r²SCAN gives NaMgMn2Se4 (space group I-4) a density of 3.68 g cm⁻³, an E_hull (compound itself excluded from the hull) of 105 meV/atom, a crystal binding energy relative to isolated atoms of 3.43 eV per atom and a total DOS at the Fermi energy of 0.52 per eV per atom.